Within r2SCAN+rVV10 with HSE06 band edges, P42/nmc ZrO2(100) on P63mc AlN(11-20) is found to have a VBO (ZrO2 relative to AlN) of -1.68 eV and a CBO (ZrO2 relative to AlN) of -1.63 eV. an Au(111) (Fm-3m) contact on Li3Sb(111) (Fm-3m), lattice match 2 was studied in r2SCAN+rVV10 with HSE06 band edges (remark: this method failed a lab check: a barrier's change between two metals on one substrate), where its ΦBn equals 1.03 eV and its ΦBp equals -0.00175 eV. Within r2SCAN+rVV10 with HSE06 band edges, LaScO3(100) (Pnma) grown on PbTiO3(110) (Pm-3m) is found to have a VBO (LaScO3 relative to PbTiO3) of -0.788 eV and a CBO (LaScO3 relative to PbTiO3) of 2.34 eV. Within HSE06+SOC, Zn0.0625Cd0.9375Se/Zn0.5Mg0.5Se on InP(001) is found to have a CBO (Zn0.5Mg0.5Se relative to Zn0.0625Cd0.9375Se) of 0.977 eV, a VBO (Zn0.0625Cd0.9375Se relative to Zn0.5Mg0.5Se) of 0.431 eV, a computed energy gap of Zn0.0625Cd0.9375Se of 1.36 eV and a computed energy gap of Zn0.5Mg0.5Se of 2.76 eV.